AgTlTe [Cmcm, orthorhombic] / B1WC / theoretical E<sub>g</sub>^dir: 1.077 eV
InAlPAs [R3m, rhombohedral], +3% (0001) biaxial strain, out-of-plane dimension fixed / HSE / theoretical E<sub>g</sub>^dir: 1.605 eV